amorphous Ni44Ti27Al19P10 by r2SCAN meta-GGA (remark: a learned potential made the glass; some cells are partly ordered) => harmonic phonon specific heat at 500 K 0.510 J/(g K), harmonic phonon specific heat at 600 K 0.516 J/(g K)
melt-quenched amorphous Sn–Ge–Te–Se (11 at.% Sn, 12 at.% Ge, 39 at.% Te and 38 at.% Se) by r²SCAN+rVV10 (remark: a learned potential made the glass) => harmonic phonon specific heat at 500 K 0.242 J/(g K), harmonic phonon specific heat at 600 K 0.243 J/(g K)
melt-quenched amorphous Sn-Ga-In-O (cation ratio Sn:Ga:In = 37:35:28) by r²SCAN+rVV10 (remark: a learned potential made the glass) => harmonic phonon specific heat at 500 K 0.470 J/(g K), harmonic phonon specific heat at 600 K 0.485 J/(g K)
melt-quenched amorphous B₀.₅N₀.₅:H (10 at.% H, 3.070 g/cc) by r²SCAN+rVV10 (remark: a learned potential made the glass; the glass is under strong stress) => harmonic phonon specific heat at 500 K 1.35 J/(g K), harmonic phonon specific heat at 600 K 1.53 J/(g K)
melt-quenched amorphous HfZrBaOx (Hf:Zr:Ba = 46:29:25) by r²SCAN+rVV10 (remark: a learned potential made the glass) => harmonic phonon specific heat at 500 K 0.364 J/(g K), harmonic phonon specific heat at 600 K 0.374 J/(g K)
a-TaIr (atomic ratio Ta:Ir = 50:50) by r2SCAN meta-GGA (remark: a learned potential made the glass; some cells are partly ordered) => harmonic phonon specific heat at 500 K 0.132 J/(g K), harmonic phonon specific heat at 600 K 0.133 J/(g K)
amorphous B45N29H26 at 2.031 g/cm³ by r²SCAN+rVV10 (remark: a learned potential made the glass) => harmonic phonon specific heat at 100 K 0.204 J/(g K), harmonic phonon specific heat at 150 K 0.400 J/(g K), harmonic phonon specific heat at 200 K 0.614 J/(g K), harmonic phonon specific heat at 250 K 0.830 J/(g K), harmonic phonon specific heat at 300 K 1.03 J/(g K), harmonic phonon specific heat at 400 K 1.38 J/(g K)
melt-quenched amorphous SiNaZrTiOx (Si:Na:Zr:Ti = 53:26:12:9) by r²SCAN+rVV10 (remark: a learned potential made the glass) => harmonic phonon specific heat at 100 K 0.290 J/(g K), harmonic phonon specific heat at 150 K 0.432 J/(g K), harmonic phonon specific heat at 200 K 0.543 J/(g K), harmonic phonon specific heat at 250 K 0.632 J/(g K), harmonic phonon specific heat at 300 K 0.703 J/(g K), harmonic phonon specific heat at 400 K 0.807 J/(g K)
amorphous Zr84Al16 oxide by r²SCAN+rVV10 (remark: a learned potential made the glass) => harmonic phonon specific heat at 500 K 0.579 J/(g K), harmonic phonon specific heat at 600 K 0.600 J/(g K)
amorphous Ta55Hf45 oxide by r²SCAN+rVV10 (remark: a learned potential made the glass) => harmonic phonon specific heat at 100 K 0.123 J/(g K), harmonic phonon specific heat at 150 K 0.179 J/(g K), harmonic phonon specific heat at 200 K 0.223 J/(g K), harmonic phonon specific heat at 250 K 0.257 J/(g K), harmonic phonon specific heat at 300 K 0.281 J/(g K), harmonic phonon specific heat at 400 K 0.314 J/(g K)
melt-quenched amorphous HfZrLuAlOx (Hf:Zr:Lu:Al = 71:11:10:8) by r²SCAN+rVV10 (remark: a learned potential made the glass) => harmonic phonon specific heat at 500 K 0.346 J/(g K), harmonic phonon specific heat at 600 K 0.358 J/(g K)
amorphous Al53B40Si7 oxide by r²SCAN+rVV10 (remark: a learned potential made the glass) => harmonic phonon specific heat at 500 K 1.08 J/(g K), harmonic phonon specific heat at 600 K 1.16 J/(g K)
a-Ti–Ta–B (45 at.% Ti, 23 at.% Ta and 32 at.% B) by r2SCAN meta-GGA (remark: a learned potential made the glass) => harmonic phonon specific heat at 500 K 0.347 J/(g K), harmonic phonon specific heat at 600 K 0.355 J/(g K)
melt-quenched amorphous AlHfOx (Al:Hf = 65:35) by r²SCAN+rVV10 (remark: a learned potential made the glass) => harmonic phonon specific heat at 100 K 0.146 J/(g K), harmonic phonon specific heat at 150 K 0.237 J/(g K), harmonic phonon specific heat at 200 K 0.316 J/(g K), harmonic phonon specific heat at 250 K 0.380 J/(g K), harmonic phonon specific heat at 300 K 0.429 J/(g K), harmonic phonon specific heat at 400 K 0.494 J/(g K)
melt-quenched amorphous In-Sn-O (cation ratio In:Sn = 85:15) by r²SCAN+rVV10 (remark: a learned potential made the glass) => harmonic phonon specific heat at 100 K 0.162 J/(g K), harmonic phonon specific heat at 150 K 0.236 J/(g K), harmonic phonon specific heat at 200 K 0.292 J/(g K), harmonic phonon specific heat at 250 K 0.333 J/(g K), harmonic phonon specific heat at 300 K 0.361 J/(g K), harmonic phonon specific heat at 400 K 0.397 J/(g K)
melt-quenched amorphous LiNbO (atomic ratio Li:Nb:O = 20:20:60) by r²SCAN+rVV10 (remark: a learned potential made the glass) => harmonic phonon specific heat at 100 K 0.244 J/(g K), harmonic phonon specific heat at 150 K 0.381 J/(g K), harmonic phonon specific heat at 200 K 0.486 J/(g K), harmonic phonon specific heat at 250 K 0.565 J/(g K), harmonic phonon specific heat at 300 K 0.624 J/(g K), harmonic phonon specific heat at 400 K 0.700 J/(g K)
a-W–Nb–B (57 at.% W, 12 at.% Nb and 31 at.% B) by r2SCAN meta-GGA (remark: a learned potential made the glass) => harmonic phonon specific heat at 500 K 0.194 J/(g K), harmonic phonon specific heat at 600 K 0.198 J/(g K)
melt-quenched amorphous (Zr₀.₈Hf₀.₂)O₂ by r²SCAN+rVV10 (remark: a learned potential made the glass) => harmonic phonon specific heat at 100 K 0.158 J/(g K), harmonic phonon specific heat at 150 K 0.247 J/(g K), harmonic phonon specific heat at 200 K 0.316 J/(g K), harmonic phonon specific heat at 250 K 0.367 J/(g K), harmonic phonon specific heat at 300 K 0.404 J/(g K), harmonic phonon specific heat at 400 K 0.450 J/(g K)
amorphous Zn64Al31In5 oxide by r²SCAN+rVV10 (remark: a learned potential made the glass) => harmonic phonon specific heat at 500 K 0.645 J/(g K), harmonic phonon specific heat at 600 K 0.667 J/(g K)
amorphous B57N31H12 at 2.640 g/cm³ by r²SCAN+rVV10 (remark: a learned potential made the glass) => harmonic phonon specific heat at 100 K 0.121 J/(g K), harmonic phonon specific heat at 150 K 0.299 J/(g K), harmonic phonon specific heat at 200 K 0.509 J/(g K), harmonic phonon specific heat at 250 K 0.724 J/(g K), harmonic phonon specific heat at 300 K 0.925 J/(g K), harmonic phonon specific heat at 400 K 1.26 J/(g K)
melt-quenched amorphous GaZnOx (Ga:Zn = 62:38) by r²SCAN+rVV10 (remark: a learned potential made the glass) => harmonic phonon specific heat at 500 K 0.578 J/(g K), harmonic phonon specific heat at 600 K 0.597 J/(g K)
amorphous Ge34As26Se40 by r²SCAN+rVV10 (remark: a learned potential made the glass) => harmonic phonon specific heat at 100 K 0.222 J/(g K), harmonic phonon specific heat at 150 K 0.269 J/(g K), harmonic phonon specific heat at 200 K 0.292 J/(g K), harmonic phonon specific heat at 250 K 0.304 J/(g K), harmonic phonon specific heat at 300 K 0.312 J/(g K), harmonic phonon specific heat at 400 K 0.319 J/(g K)
melt-quenched amorphous Fe–Si–B–P (56 at.% Fe, 16 at.% Si, 16 at.% B and 12 at.% P) by r2SCAN meta-GGA (remark: a learned potential made the glass) => harmonic phonon specific heat at 100 K 0.240 J/(g K), harmonic phonon specific heat at 150 K 0.356 J/(g K), harmonic phonon specific heat at 200 K 0.430 J/(g K), harmonic phonon specific heat at 250 K 0.477 J/(g K), harmonic phonon specific heat at 300 K 0.509 J/(g K), harmonic phonon specific heat at 400 K 0.546 J/(g K)
amorphous Si54B46 oxynitride with 10% N by r²SCAN+rVV10 (remark: a learned potential made the glass) => harmonic phonon specific heat at 500 K 1.07 J/(g K), harmonic phonon specific heat at 600 K 1.15 J/(g K)